Calculated properties

r2SCAN+rVV10 predicts that iron ruthenium silicide (FeRu4Si3) in Im-3m has a mass density of 9.13 g cm⁻³, an atomization energy per atom of 6.35 eV per atom and a total DOS at the Fermi energy of 0.155 per eV per atom.

r2SCAN, on the structure from r2SCAN+rVV10 predicts that potassium indium telluride (KInTe2) in I4/mcm has a high-frequency dielectric constant calculated with r2SCAN of 6.87.

DFT-r2SCAN gives TlPb2SbTe4 in Cmmm a bulk modulus B of 38 GPa.

r2SCAN+rVV10 predicts that AgHgMnCl5 in Cc has a maximum local magnetic moment of 4.37 μ_B, a saturation magnetization of 0.00 T and an energy by which FM order is favored over the best competing order of -16 meV per magnetic atom.